First-principles data

With DFT-LDA, we obtain for Ge₄Sn₂SeTe₅ (space group #8) (remark: doubtful: the cells may differ in a second way, such as a distortion that only some of them made, so their differences needn't come from the stated change) a hole effective mass (harmonic mean over directions) of 0.054 m₀. With GGA-PBEsol, we obtain for KCN₆O₂ (space group #2) (remark: doubtful) a hole effective mass (harmonic mean over directions) of 2.774 m₀. With GGA-PBEsol, we obtain for Ga₂Al₂NP₃ (space group #8) (remark: doubtful: the gap is so narrow that the bands may be inverted) a hole effective mass (harmonic mean over directions) of 0.265 m₀. With GGA-PBEsol, we obtain for Be4SiC3N8 (space group C2) a hole effective mass (harmonic mean over directions) of 0.702 m₀ and a mixing enthalpy with respect to I-42d BeCN₂ and I-42d BeSiN₂ of 71.24 meV per atom. Calculations on ordered Mg₀.₂₅Cd₀.₅Zn₀.₂₅Te (space group #8) with DFT-LDA yield a hole effective mass (harmonic mean over directions) of 0.239 m₀. With GGA-PBEsol, we obtain for ordered Mg₀.₅Zn₀.₅InSiN₃ (space group #1) (remark: doubtful) a hole effective mass (harmonic mean over directions) of 0.901 m₀. With BLYP, we obtain for Mg₃BN₃ (space group #123) (remark: doubtful) a hole effective mass (harmonic mean over directions) of 1.097 m₀. With GGA-PBEsol, we obtain for Sr₃SeTe₂ (space group #164) (remark: doubtful: it relaxed to a cell whose proportions differ from the given one's by over 8%) a hole effective mass (harmonic mean over directions) of 0.362 m₀. Calculations on WSeS (space group #12) with rev-vdW-DF2 yield a hole effective mass (harmonic mean over directions) of 0.812 m₀ and a mixing enthalpy with respect to P63/mmc WSe₂ and P63/mmc WS₂ of 0.514 meV per atom. With r2SCAN+D3(BJ), we obtain for AuAlClBr₃ (space group #1) a hole effective mass (harmonic mean over directions) of 0.953 m₀. Calculations on NaInSe2 (space group R-3m) with r²SCAN yield a hole effective mass (harmonic mean over directions) of 0.618 m₀. With SCAN+rVV10, we obtain for K2Rb2CdP2 (space group R3m) (remark: doubtful) a hole effective mass (harmonic mean over directions) of 2.496 m₀. With GGA-PBEsol, we obtain for Li₂BaSiSTe₂Se (space group #8) a hole effective mass (harmonic mean over directions) of 0.658 m₀, a GH of 14.38 GPa, an aggregate Young's modulus Y (VRH) of 37.18 GPa, a highest Gamma-point phonon wavenumber of the calculated cell of 491.8 1/cm, a mixing enthalpy with respect to Cm Li₂BaSiSSe₃ and Cm Li₂BaSiSTe₃ of 2.661 meV per atom and a VRH Poisson's ratio of 0.293. With PBEsol+U+SOC, we obtain for Cr₂AsPS₈ (space group #8) a hole effective mass (harmonic mean over directions) of 0.935 m₀, a largest local magnetic moment (spin contribution) of 3.210 μB and a largest absolute orbital contribution to an atom's magnetic moment of 0.022 μB. With r2SCAN+rVV10, we obtain for Ca2MnRe3O16 (space group Cm) (remark: doubtful) a hole effective mass (harmonic mean over directions) of 4.192 m₀. With MS1, we obtain for CdHg₂S₃ (space group #36) a hole effective mass (harmonic mean over directions) of 0.143 m₀. With DFT-LDA, we obtain for BaSn₂Te₃ (space group #26) a hole effective mass (harmonic mean over directions) of 0.543 m₀. Calculations on OsRuP4 (space group P2/m) with GGA-PBEsol yield a hole effective mass (harmonic mean over directions) of 0.371 m₀, a GH of 155.7 GPa, an aggregate Young's modulus Y (VRH) of 377.1 GPa, a VRH Poisson's ratio of 0.211 and a speed of sound (longitudinal, polycrystalline) of 7.304 km s⁻¹. With SCAN+rVV10, we obtain for SnGeBi2Se5 (space group Cm) (remark: doubtful: the gap is so narrow that the bands may be inverted) a hole effective mass (harmonic mean over directions) of 0.309 m₀. With GGA-PBEsol, we obtain for ordered Cu₂Mo₀.₅W₁.₅O₇ (space group #1) a hole effective mass (harmonic mean over directions) of 1.750 m₀, a GH of 24.72 GPa, an aggregate Young's modulus Y (VRH) of 66.89 GPa, a highest Gamma-point phonon wavenumber of the calculated cell of 942.0 1/cm, a mixing enthalpy with respect to P-1 Cu₂Mo₂O₇ and P-1 Cu₂W₂O₇ of -2.571 meV per atom and a VRH Poisson's ratio of 0.353. With r²SCAN, we obtain for YTaN₂O (space group #62) (remark: doubtful) a hole effective mass (harmonic mean over directions) of 0.327 m₀. Calculations on Cu₂ZnCl₄ (space group #121) with GGA-PBEsol yield a hole effective mass (harmonic mean over directions) of 1.529 m₀, a GH of 10.10 GPa, an aggregate Young's modulus Y (VRH) of 26.61 GPa, an elastic constant C11 of 30.92 GPa and an elastic constant C12 of 18.54 GPa. With r²SCAN, we obtain for LiScTi₂O₆ (space group #26) (remark: doubtful) a hole effective mass (harmonic mean over directions) of 2.040 m₀. Calculations on Ba₂SrTi₂O₇ (space group #65) with GGA-PBEsol (remark: doubtful) yield a hole effective mass (harmonic mean over directions) of 1.302 m₀. Calculations on K₂MnI₅ (space group #107) with vdW-DF yield a hole effective mass (harmonic mean over directions) of 1.041 m₀ and a largest local magnetic moment (spin contribution) of 4.016 μB. With PBEsol+D3, we obtain for a nanosheet of 2H-SnS₂ (2-layer stack) a hole effective mass (harmonic mean over directions) of 1.136 m₀. With rev-vdW-DF2, we obtain for a nanosheet of SnO (space group #29) (2-layer stack) a hole effective mass (harmonic mean over directions) of 2.437 m₀. With rVV10, we obtain for ordered W₀.₅Mo₀.₅S₀.₅Se₁.₅ (space group #10) a hole effective mass (harmonic mean over directions) of 0.974 m₀, a GH of 32.92 GPa, an aggregate Young's modulus Y (VRH) of 81.51 GPa and a VRH Poisson's ratio of 0.238. With rVV10, we obtain for a nanosheet of Ge₆SnSe₈ (space group #148) (1-layer) a hole effective mass (harmonic mean over directions) of 0.857 m₀. With r²SCAN, we obtain for ordered Si₀.₂₅Ge₀.₇₅C (space group #8) a hole effective mass (harmonic mean over directions) of 0.502 m₀ and a mixing enthalpy with respect to P63mc SiC and P63mc GeC of 9.360 meV per atom. Calculations on W3Mo2S6Se4 (space group Cm) with rVV10 yield a hole effective mass (harmonic mean over directions) of 0.806 m₀. Calculations on Rb3BiS4 (space group I-43m) with HSE yield a hole effective mass (harmonic mean over directions) of 2.169 m₀.